Calculated properties

| Compound | Symmetry | System | Functional | Remark | Result |
|---|---|---|---|---|---|
| Mo₃S₃Br | #148 | - | LDA | - | DOS within ~0.4 eV of EF 0.580 states/eV per atom |
| La₄YCu₅ | #123 | - | WC | - | DOS within ~0.4 eV of EF 1.014 states/eV per atom |
| MgCdO₂ | #122 | V_Mg⁰ center, 32-atom supercell | r2SCAN | - | net μ_spin per cell 2 Bohr magnetons; maximum spin magnetic moment on a single atom 0.452 Bohr magnetons |
| Fe₃Al₂B₂ | #65 | - | optB88-vdW | - | magnetization M 0.29 μ_B/atom |
| ScPdSi | - | (11-20) film, about 11 Å thick (on the ordered crystal's own axes), with Ag for the outermost Pd | HSEsol | - | calculated E_gap 0.00 eV |
| Pb₄SSe₂Te (110) | #123 | film 12.3 angstroms in thickness | HSE06 | - | E_vac − E_VBM 4.53 eV |
| HfZrSn₂Se₈ | #156 | Sb_Se center (site 7 of 8), on 1 of 32 sublattice sites | PBEsol | doubtful: the moment doesn't fit the electron count, so bands are partly filled on this k-mesh | net μ_spin per cell 0.752 Bohr magnetons; maximum spin magnetic moment on a single atom 0.306 Bohr magnetons |
| BiSbTe₃ | - | free-standing 2D crystal | PBE0@PBE | - | E_vac − E_VBM 5.74 eV |
| Ca₃Cu₈Ga₃ | #2 | V_Ca⁰ center (4-fold site), 28 atoms per supercell, pure elements as reference | LDA | doubtful: it includes the strain energy of another functional's geometry | ΔEf 3.07 eV |
| LuPdAs | P31m | neutral Pd interstitial, 27-atom cell, from the pure elements | AM05 | doubtful: it includes the strain energy of another functional's geometry | ΔEf 2.88 eV |
| Ru₃Ir₂Co | #164 | - | BEEF-vdW | - | magnetization M 0.24 μ_B/atom |
| Co₄Hf₂SiGe₃ | #38 | - | HISS+SOC | - | calculated E_gap 0.00 eV |
| TiTa₂Ge₂ (100) | #127 | film 6.7 angstroms in thickness | r2SCAN | - | surface formation energy 2.57 J m-2 |
| Sn2Si5C | Pm | - | HSE06 | - | DOS within ~0.4 eV of EF 0.154 states/eV per atom |
| LiMoS₂ | #2 | Mo_Li⁰ center (site 1 of 2), 32-atom supercell | HISS | - | net μ_spin per cell 1 Bohr magnetons |
| ScAgAs₂ | #129 | - | PET-OMat-S (machine-learned potential) | - | bulk modulus K 85 GPa |
| SrNiSi₂ | #166 | Sb_Si center, on 1 of 16 sublattice sites | HSE06 | - | DOS within ~0.4 eV of EF 0.235 states/eV per atom |
| Y₂I₃ | #12 | V_Y⁰ center (9-fold site), 30-atom supercell | PBEsol+SOC | - | net μ_spin per cell 2.999 Bohr magnetons; maximum spin magnetic moment on a single atom 0.549 Bohr magnetons; magnitude of the largest atomic orbital magnetic moment 0.016 Bohr magnetons |
| TiSi₃C₄ | #156 | vanadium at the Ti position (site 1 of 2), 25% V doping | r2SCAN | - | a 3.120 angstrom; unit-cell parameter c 20.69 angstrom; ⟨dNN⟩ (dopant site, 4-fold coordination) 1.943 angstrom; change in average atomic volume -0.803 % |
| PtAgO₂ | #12 | Rh_Pt center, on 1 of 6 sublattice sites | HSE06 | - | calculated largest gap near EF 1.017 eV; calculated energy of the lowest unoccupied state relative to the highest occupied state 0.000 eV |
| CrN | I4/m | Fe substituting for Cr, 1 in 12 | r2SCAN | - | a 7.501 angstrom; unit-cell parameter c 3.104 angstrom; ⟨dNN⟩ (dopant site, 4-fold coordination) 1.864 angstrom; change in average atomic volume -0.464 % |
| BaLaS2F | P4/nmm | - | r²SCAN+SOC | - | electron band mass 0.51 m₀ |
| Ta2Ni4AlGe5 | I4/mmm | - | HSE06 | - | cell volume per atom 13.7 Å³ per atom |
| AgZn₂AlSe₄ | #42 | - | optPBE-vdW | - | directional harmonic mean hole mass ⟨1/mh*⟩⁻¹ 0.277 m₀ |